| compound | space group | theory | density of states within about 0.2 eV of the Fermi level [states/eV per atom] |
|---|---|---|---|
| Mg5ZnGa4 | P4/mmm | PBEsol | 0.348 |